crystal, space group, case, functional, remark, result
monoclinic HfO2, P21/c, "interstitial Au, net spin 1 μB at charge 0 and 0 μB at charge -1", HISS, "one charge is never the lowest (negative U); one vibration describes it poorly; the host also self-traps holes; such barriers missed their lab check, and real ones can be far lower", "non-radiative hole-capture barrier by Marcus theory, starting from charge state -1 1.23 eV"
wurtzite GaN, P63mc, "Ru on Ga's site, net spin 3 μB at charge 0 and 4 μB at charge -1, in a metastable form at charge 0", r²SCAN, "a lower electronic state was found; the spin is unsure; the carrier changes its orbital on the way; such barriers missed their lab check, and real ones can be far lower", "Marcus barrier for electron capture in charge state 0 0.06 eV; non-radiative hole-capture barrier by Marcus theory, starting from charge state -1 0.76 eV"
α-quartz SiO2, #154, "tellurium-on-oxygen substitution, spin magnetic moments of 1 and 2 μB in charge states +3 and +2, respectively", DD-r2SCAN, "it has rearranged away from the named sites; an unsure charge correction; the carrier changes its orbital on the way; one vibration describes it poorly; such barriers missed their lab check, and real ones can be far lower", "non-radiative hole-capture barrier by Marcus theory, starting from charge state +2 0.02 eV"
4H-SiC, -, "gold-on-silicon substitution, Si(h) site, total magnetization 2 μ_B (q = -1) and 1 μ_B (q = -2)", DD-r2SCAN, "such barriers missed their lab check, and real ones can be far lower", Marcus barrier for electron capture in charge state -1 0.77 eV
beta-Si3N4, -, "rhenium-on-silicon substitution, total magnetization (μB): 0 for q = -1, 1 for q = -2, metastable minimum for q = -2", HSE06, "one charge is never the lowest (negative U); the carrier changes its orbital on the way; such barriers missed their lab check, and real ones can be far lower", Marcus barrier for electron capture in charge state -1 0.00 eV
diamond cubic Si, Fd-3m, "Ge on Si's site next to a vacancy of Si, net spin 0 μB at charge 0 and 1 μB at charge -1, in a metastable form at charge -1", HISS, "the spin is unsure; a lower electronic state was found; other motions may carry the capture; such barriers missed their lab check, and real ones can be far lower", "non-radiative hole-capture barrier by Marcus theory, starting from charge state -1 0.36 eV"
alpha-Al2O3, #167, "sulfur-on-oxygen substitution, total magnetization (μB): 1 for q = +3, 0 for q = +2, metastable minimum for q = +3", r²SCAN, "one charge is never the lowest (negative U); one charge would lose its carrier to a band; from an extrapolated curve; such barriers missed their lab check, and real ones can be far lower", "non-radiative hole-capture barrier by Marcus theory, starting from charge state +2 0.43 eV"
w-AlN, -, "cadmium-on-aluminum substitution, spin magnetic moments of 1 and 0 μB in charge states 0 and -1, respectively", HISS, "such barriers missed their lab check, and real ones can be far lower", "non-radiative hole-capture barrier by Marcus theory, starting from charge state -1 0.14 eV"